r²SCAN run on La2MgIr2 (space group No. 71) finished: size of the Mg NMR quadrupolar coupling CQ = 17.1 MHz, maximum magnesium nuclear quadrupole resonance (NQR) frequency = 4.92 MHz
r²SCAN run on Zr2RuPdSb2 (space group No. 122) finished: size of the Ru NMR quadrupolar coupling CQ = 6.60 MHz, maximum ruthenium nuclear quadrupole resonance (NQR) frequency = 1.98 MHz, electric field gradient Vzz at Sb = -5.46 ×10²¹ V/m², EFG asymmetry parameter η at the Sb site = 0.80, size of the Sb NMR quadrupolar coupling CQ = 71.6 MHz, maximum antimony nuclear quadrupole resonance (NQR) frequency = 19.6 MHz
r²SCAN run on Ba2SrF6 (space group No. 71) finished: size of the Sr NMR quadrupolar coupling CQ = 8.41 MHz, maximum strontium nuclear quadrupole resonance (NQR) frequency = 1.35 MHz
r²SCAN run on Sr2Pt4ZnAs3 (space group No. 115) finished: size of the Zn NMR quadrupolar coupling CQ = 7.60 MHz, maximum zinc nuclear quadrupole resonance (NQR) frequency = 2.28 MHz
r²SCAN+U+rVV10 run on Sr2NiBr6 (space group P21/c) finished: size of the Ni NMR quadrupolar coupling CQ = 11.1 MHz, maximum nickel nuclear quadrupole resonance (NQR) frequency = 6.37 MHz
r²SCAN run on Cs2TlTiOF5 (space group No. 107) finished: size of the O NMR quadrupolar coupling CQ = 1.04 MHz, maximum oxygen nuclear quadrupole resonance (NQR) frequency = 0.311 MHz
r²SCAN+U+rVV10 run on Sr2VCl6 (space group No. 14) finished: size of the V NMR quadrupolar coupling CQ = 1.77 MHz, maximum vanadium nuclear quadrupole resonance (NQR) frequency = 0.353 MHz
r²SCAN+U+rVV10 run on NaMnInCl4 (space group No. 11) finished: size of the Mn NMR quadrupolar coupling CQ = 15.4 MHz, maximum manganese nuclear quadrupole resonance (NQR) frequency = 4.38 MHz, electric field gradient Vzz at In = -3.31 ×10²¹ V/m², EFG asymmetry parameter η at the In site = 0.69, size of the In NMR quadrupolar coupling CQ = 61.8 MHz, maximum indium nuclear quadrupole resonance (NQR) frequency = 9.89 MHz
r²SCAN run on V3CrAl (space group No. 12) finished: size of the Al NMR quadrupolar coupling CQ = 5.29 MHz, maximum aluminum nuclear quadrupole resonance (NQR) frequency = 1.54 MHz
r²SCAN run on KNiUS3 (space group No. 63) finished: size of the Ni NMR quadrupolar coupling CQ = 18.9 MHz, maximum nickel nuclear quadrupole resonance (NQR) frequency = 9.98 MHz
r²SCAN run on MnAl (space group Pmma) finished: size of the Al NMR quadrupolar coupling CQ = 1.16 MHz, maximum aluminum nuclear quadrupole resonance (NQR) frequency = 0.311 MHz
r²SCAN run on Cu2Au2Ga (space group No. 15) finished: size of the Ga NMR quadrupolar coupling CQ = 12.8 MHz, maximum gallium nuclear quadrupole resonance (NQR) frequency = 6.46 MHz
r²SCAN+rVV10 run on Na2Sc2PaSe6 (space group C2/m) finished: size of the Sc NMR quadrupolar coupling CQ = 1.70 MHz, maximum scandium nuclear quadrupole resonance (NQR) frequency = 0.360 MHz
r²SCAN run on ordered Cr2Ga0.5Al0.5 (space group No. 123) finished: size of the Al NMR quadrupolar coupling CQ = 1.48 MHz, maximum aluminum nuclear quadrupole resonance (NQR) frequency = 0.444 MHz
r²SCAN+rVV10 run on Na3In3USe8 (space group No. 166) finished: size of the In NMR quadrupolar coupling CQ = 29.6 MHz, maximum indium nuclear quadrupole resonance (NQR) frequency = 4.80 MHz
r²SCAN run on Hf2InAl (space group P4/mmm) finished: size of the In NMR quadrupolar coupling CQ = 246 MHz, maximum indium nuclear quadrupole resonance (NQR) frequency = 40.9 MHz, electric field gradient Vzz at Al = -2.84 ×10²¹ V/m², EFG asymmetry parameter η at the Al site = 0.00, size of the Al NMR quadrupolar coupling CQ = 10.1 MHz, maximum aluminum nuclear quadrupole resonance (NQR) frequency = 3.02 MHz